DFT results

interstitial H in amorphous InGaZnO4, 168-atom sample no. 7, Fermi level at the conduction band minimum, against ½H2; HISS (remark: a learned potential made the glass; not checked against measurements); minimum formation energy among the sites for charge +1 -0.76 eV